Computed values

the magnesium zinc phosphide MgZnP (C2/m) was studied in HSE06, where its mass density equals 3.574 g/cm³, its average nearest-neighbor distance equals 2.503 Å, its a-axis lattice constant equals 8.675 Å, its lattice constant b equals 3.877 Å, its unit-cell edge length c equals 6.764 Å and its lattice angle β of the conventional cell equals 99.65 degrees.

SrRhSi (P4/nmm) was studied in r2SCAN, where its mass density equals 4.871 g/cm³, its average nearest-neighbor distance equals 2.666 Å, its a-axis lattice constant equals 4.074 Å, its unit-cell edge length c equals 8.980 Å and its average distance from the Rh site to its 4 nearest neighbors equals 2.373 Å.

the sodium yttrium scandium sulfide Na₂YScS₄ (P2/m) was studied in r2SCAN, where its mass density equals 2.988 g/cm³, its average nearest-neighbor distance equals 2.703 Å, its a-axis lattice constant equals 6.704 Å, its lattice constant b equals 3.872 Å, its unit-cell edge length c equals 6.964 Å and its lattice angle β of the conventional cell equals 108.7 degrees.

Within r2SCAN, the strontium bismuth scandium oxide SrBi₂Sc₂O₇ (R32) is found to have a mass density of 5.225 g/cm³, an average nearest-neighbor distance of 2.039 Å, an a-axis lattice constant of 5.737 Å and an average distance from the Sc site to its 4 nearest neighbors of 1.978 Å.

Within r2SCAN+D3(BJ), the hafnium platinum selenide HfPt₂Se₆ (R3̄) is found to have a mass density of 8.282 g/cm³, an average nearest-neighbor distance of 2.541 Å, an a-axis lattice constant of 6.319 Å, a unit-cell edge length c of 18.14 Å and an average distance from the Se site to its 3 nearest neighbors of 2.574 Å.

Ta₃Ru intermetallic (Immm) was studied in r2SCAN, where its mass density equals 15.94 g/cm³, its average nearest-neighbor distance equals 2.770 Å, its a-axis lattice constant equals 3.198 Å, its lattice constant b equals 4.537 Å, its unit-cell edge length c equals 9.245 Å and its minimum Ru–neighbor distance d_min equals 2.768 Å.

YSnN2 (R-3m) was studied in r2SCAN, where its mass density equals 6.709 g/cm³, its average nearest-neighbor distance equals 2.424 Å, its a-axis lattice constant equals 3.452 Å, its unit-cell edge length c equals 16.95 Å and its average distance from the Sn site to its 6 nearest neighbors equals 2.482 Å.

Ca₂ZnGa intermetallic (Fm3̄m) was studied in r2SCAN, where its mass density equals 3.677 g/cm³, its average nearest-neighbor distance equals 3.160 Å, its a-axis lattice constant equals 7.299 Å and its average distance from the Zn site to its 8 nearest neighbors equals 3.160 Å.